Within HSE, W on Al's site in wurtzite AlN (P63mc) (charge +1, 2 unpaired electrons) is found to have a distance from W to N (the 3 nearest N) of 1.97 Å, a stretching force constant between W and N (the 3 nearest N) of 16.8 eV/Å², a distance from W to N (the 4th nearest N) of 2.08 Å and a stretching force constant between W and N (the 4th nearest N) of 9.7 eV/Å².